Computed values

At the r2SCAN level, Ir impurity in trigonal ditantalum nitride in P3̄1m (rich limits from the elemental reference phases or the onset of spontaneous vacancy formation, neglecting secondary compound phases) (remark: this method missed its lab check) shows an equilibrium activation energy of diffusion by Ta vacancies, from its most stable site (Ta-rich) of 5.36 eV and an equilibrium activation energy of diffusion by Ta vacancies, from its most stable site (N-rich) of 3.82 eV. At the RPBE on r2SCAN geometries level, Ir impurity in hexagonal tantalum disilicide in P6₂22 (rich limits from the elemental reference phases or the onset of spontaneous vacancy formation, neglecting secondary compound phases) (remark: the same calculation in r2SCAN missed its lab check; this route is in doubt) shows an equilibrium activation energy of diffusion by Ta vacancies, from its most stable site (Ta-rich) of 9.32 eV and an equilibrium activation energy of diffusion by Ta vacancies, from its most stable site (Si-rich) of 6.85 eV.